crystal; space group; case; theory; remark; result
antipolar orthorhombic (Pbca) ZrO2 with Ce on 12.5% of the cation sites; -; clamped to the polar phase's (111) plane at 0% biaxial strain, in its own lowest orientation, one quasi-random Zr28Ce4O64 cell; r2SCAN; not checked against measurements; "minimum pseudocubic lattice parameter 5.115 angstrom; second-longest pseudocubic lattice parameter 5.156 angstrom; max(apc, bpc, cpc) 5.309 angstrom"
ordered Hf0.5Zr0.5O2; Pc, no. 7; C_O–Ta_Hf complex, polar orthorhombic phase, Hf and Zr in alternate (001) planes, charge 0, spin 1/2, on the O site with 2 Hf and 1 Zr at a mean 2.11 Å, about C1 symmetry, nucleus: O with 2 Zr at 2.03 to 2.15 Å and 1 Hf at 2.12 Å, 2.91 Å from the atom with the most spin; DD-PBE0 on HSE06 geometries; this charge is never the stable one; "a_iso(¹⁷O) -9.02 MHz; anisotropic ¹⁷O hyperfine coupling constant b (A∥ = a + 2b) -3.24 MHz; quadrupolar coupling constant χ of oxygen-17 1.56 MHz; net spin within the atom's Voronoi cell 0.020 electrons"
the reaction PtF6* → PtF5* + F* on Pt(111); -; -; r²SCAN+rVV10//rev-vdW-DF2; this method puts whole depositions too far uphill; reaction energy for separately adsorbed reactants and products -0.34 eV
bixbyite indium oxide; Ia-3, no. 206; Ru_In, charge +1, spin 1, on the In site with 6 O at a mean 2.18 Å, about Ci symmetry, nucleus: O with 1 Ru at 2.05 Å and 3 In at 2.19 to 2.25 Å, 2.05 Å from the atom with the most spin, mean of 2 alike; r²SCAN on HSE06 geometries; -; "quadrupolar coupling constant χ of oxygen-17 -3.24 MHz; net spin within the atom's Voronoi cell 0.026 electrons"
surface-fluorinated β-Ga2O3(010), 11.6 F nm⁻²; -; ligand transfer F* + SiCl2(CH3)2 → Cl* + SiFCl(CH3)2, which hands Cl to a top Ga atom (originally bonded to 3 F and 2 O), surface area of 1.37 nm² per cell; rev-vdW-DF2//r²SCAN+rVV10; "not checked against measurements; the ligand ends on another atom; the surface is metastable, as it has a lower form"; "ΔEr from isolated reactants to desorbed products -0.76 eV; desorption energy of the product molecule 0.22 eV"
reaction Rh(MeCp)(chd)* + O* → Rh(cyclo[CH2CHCHCHCHCH])(MeCp)* + OH* on Rh(211) precovered with 7.9 O per nm²; -; 1.78 nm² cell, chd: 1,3-cyclohexadiene; RPBE//rev-vdW-DF2; "the layer rearranges into a higher form than its reference, and a lower one may exist; it binds differently on the clean surface; the clean surface's cell may differ in width"; ΔΔE_TS (covered − clean, each vs. gas phase) 3.35 eV
reaction ScI* → Sc* + I* on Sc/Si-terminated ScSi(010) (axes c < a < b); -; -; rev-vdW-DF2; -; "length of the breaking Sc-I bond in the transition state 5.54 angstrom; imaginary frequency of the transition state (magnitude, rigid slab) 12 1/cm; total net Bader charge of the adsorbed species in the TS geometry -0.41 e; ΔE_ZPE‡ for the forward reaction -0.01 eV"
a-InGaZnO (In:Ga:Zn = 3:1:2); -; "O atom (bonded to 3 In and 1 Zn; 3.54 Å from the defect) at an O vacancy with one H 2.0 Å away (charge -1; as H on metal; the missing O was bonded to 3 In; the metals nearest to the vacant site are In at 1.7 Å, In at 1.7 Å, In at 2.2 Å, Ga at 3.6 Å and Ga at 3.6 Å)"; LAK on r²SCAN geometries; "such values missed their lab check; a learned potential made the glass; metals trap two of the electrons, and in HSE06 such forms are almost never as stable as charge +1"; nuclear quadrupole coupling constant C_Q of ¹⁷O -1.54 MHz
bixbyite yttrium oxide; -; vanadium at the yttrium position, charge-state-specific ground-state geometry; HSE06; "its two charges lie on unlike sites or axes; not checked against measurements"; "E(0/+) - E_VBM 2.60 eV; shift per unit pressure of the (+1/0) defect level measured from the valence band edge, ET − EV 13 meV/GPa; ∂(E_CBM − ε(+1/0))/∂P 16 meV/GPa"
hexagonal hafnium diboride (HfB2); P6/mmm, no. 191; interstitial lithium (Li_i) diffusion; r2SCAN; "not checked against measurements; may not be converged with the cell's size"; solution energy at the highest saddle point, relative to bulk Li 7.51 eV
non-crystalline In-Zn oxide of metal composition In:Zn = 1:3; -; "Zn atom (bonded to 4 O; 2.44 Å from the defect) at interstitial H (charge -1; as H on metal; nearest metals Zn at 1.7 Å, Zn at 1.8 Å, Zn at 2.4 Å, Zn at 3.0 Å and Zn at 3.3 Å)"; LAK on r²SCAN geometries; "such values missed their lab check; a learned potential made the glass; it may ionize in a larger cell; usually not the lowest form at this charge"; C_Q(⁶⁷Zn) 16.3 MHz
bare monoclinic ZrO2(001); -; ordered monolayer of the sulfonic acid C8H18O3S (R-SO3H → RSO3* + H*, R = octyl, H* on a surface anion), 3.73 molecules per nm², 1 per cell; rev-vdW-DF2; "this kind of calculation missed its lab check; such tilts were far too large"; chain tilt angle from the surface normal 48 degrees
gaseous HfCl(OH)2; -; name: chlorodihydroxohafnium; G0W0@ωB97X-D3(BJ)//ωB97X-D3(BJ); not checked against measurements; "vertical ionization energy from occupied level 7 (counted from the HOMO, degenerate levels as one) 13.0 eV; vertical ionization energy from occupied level 8 (counted from the HOMO, degenerate levels as one) 17.0 eV; vertical ionization energy from occupied level 9 (counted from the HOMO, degenerate levels as one) 17.7 eV; vertical ionization energy from occupied level 10 (counted from the HOMO, degenerate levels as one) 24.0 eV; vertical ionization energy from occupied level 11 (counted from the HOMO, degenerate levels as one) 30.1 eV; vertical ionization energy from occupied level 12 (counted from the HOMO, degenerate levels as one) 30.6 eV"
tetragonal zirconium silicate (ZrSiO4); I41/amd, no. 141; N_O–N_O complex, charge +1, spin 1/2, about C1 symmetry, nucleus: O with 1 Si at 1.61 Å and 2 Zr at 2.15 to 2.31 Å, 2.83 Å from the atom with the most spin; r²SCAN on HSE06 geometries; a lower, rearranged state exists; "quadrupolar coupling constant χ of oxygen-17 -2.57 MHz; net spin within the atom's Voronoi cell 0.018 electrons"
hexagonal niobium disilicide (NbSi2); P6222, no. 180; beryllium diffusion by exchange with a vacancy, substituting for Si, as a complex with a vacant Si site; r2SCAN; not checked against measurements; vacancy–solute binding energy, positive for attraction -0.07 eV
vacancy-compensated Gd-doped ZrO2 in the antipolar Pbca structure, 12.5% Gd on cation sites, 3.12% V_O on O sites; -; on a (111) polar-phase template at 0% epitaxial strain, in its own energetically favored orientation, one Zr28Gd4O62 quasirandom configuration; r²SCAN+rVV10; -; "cell volume normalized per cation site 34.64 Å^3; (σxx + σyy)/2 with z along the plane normal, tensile positive -0.2 GPa"
pristine Ir(111); -; "Cl atom (in Cl3Ti; bonded to Ti) of the adsorbed product of the step TiCl4 → TiCl3* + Cl*, adsorbed at a surface density of 0.98 × 10¹⁴ per cm²"; PBEsol ΔSCF on r²SCAN+rVV10 geometries; "its lab check passed, but had no case like this; the product may have lower forms"; Cl 2p3/2 core-level binding energy (CLBE, Fermi-level reference, aligned to one measured peak) 198.14 eV
Al(CH3)3* → Al(CH3)2* + CH3* step on Al-terminated D0₂₃ ZrAl3(110); -; -; rev-vdW-DF2; "it probably has a faster way to split; further bonds break past the saddle"; "length of the breaking Al-C bond in the transition state 2.56 angstrom; imaginary frequency of the transition state (magnitude, rigid slab) 81 1/cm; total net Bader charge of the adsorbed species in the TS geometry -1.19 e; ΔE_ZPE‡ for the forward reaction -0.01 eV"
cubic ordered Ga0.75Al0.25P; P-43m, no. 215; B_i, chemically ordered alloy, elemental reservoirs (Δμi = 0 for all species); rev-vdW-DF2 with HSE06 band edges; "a lower state may be missing; not checked against measurements"; "midgap formation energy 3.90 eV; ground-state defect charge for EF − EV = Eg/2 1 e"
germanium (Ge); -; Si_Ge–H_i complex, charge-state-specific ground-state geometry; HSE06; -; "ε(+1/-1) − E_VBM at ΔV/V = -1.5% (hydrostatic) 0.259 eV; ε(+1/-1) − E_VBM at ΔV/V = +1.5% (hydrostatic) 0.320 eV; defect level (+1/-1) above Ev with -2% biaxial strain in the (001) plane, in the energetically preferred orientation 0.132 eV; defect level (+1/-1) above Ev with +2% biaxial strain in the (001) plane, in the energetically preferred orientation 0.161 eV; ε(+1/-1) − E_VBM for the lowest-energy orientation under [110] uniaxial stress at -1% strain 0.214 eV; ε(+1/-1) − E_VBM for the lowest-energy orientation under [110] uniaxial stress at +1% strain 0.265 eV"
H elimination from adsorbed Ru(dmpd)2, Ru(dmpd)2* → Ru(CH3C(CH)CHC(CH2)CH3)(dmpd)* + H*, on Ru(10-15) at a CO precoverage of 5.9 nm⁻²; -; 1.69 nm² cell, dmpd: 2,4-dimethylpentadienyl; optB88-vdW//rev-vdW-DF2; "the same calculation in rev-vdW-DF2 missed its lab check on clean surfaces' barriers; any barrier to entering the layer is left out"; ETS relative to the gas-phase reactant -3.29 eV
vacancy-compensated Er-doped HfO2 in the antipolar Pbca structure, 6.25% Er on cation sites, 1.56% V_O on O sites; -; on a (001) polar-phase template at 0% epitaxial strain, in its own energetically favored orientation, one Hf30Er2O63 quasirandom configuration; PBEsol; not checked against measurements; energy relative to the polar o-phase (Pca2_1) film -11.1 meV per formula unit
aqueous cleavage of the Ge-O bond of GeH(GeH3)2-OH (a cluster model of germanium) by acid hydrolysis with H3O⁺; -; microsolvated by 3 extra waters, 1 mol/L etchant, associative route; ωB97M-V/C-PCM//B3LYP-D4; "this method missed its lab check; no saddle was found, so a constrained structure stands in for it"; "ΔG_TS1 relative to the sum of the isolated reactants (Ge–O bond making, T = 25 °C) 36.9 kJ/mol; ΔG of TS2 vs. separated reactants (Ge–O cleavage, 25 °C) 48.3 kJ/mol"
thermal ALD of TiSi on Si-terminated TiSi(210) (axes b < c < a) from TiI4, then SiHCl3, then H2; -; doses: 10 Pa for 2 s then 100 Pa for 10 s then 100 Pa for 10 s, with 5 s purges; a mean-field microkinetic model on r²SCAN+rVV10//rev-vdW-DF2 (worse than guessing on published processes); "this model missed its lab check; some by-products' volatility is assumed; no growth of TiSi; that may be false, as this functional puts deposition too far uphill"; "net growth per cycle (GPC) of Si at 300 °C 0.00 atoms/nm²; net growth per cycle (GPC) of Ti at 300 °C 0.00 atoms/nm²; net growth per cycle (GPC) of Si at 400 °C -0.0083 atoms/nm²; net growth per cycle (GPC) of Ti at 400 °C -0.0083 atoms/nm²"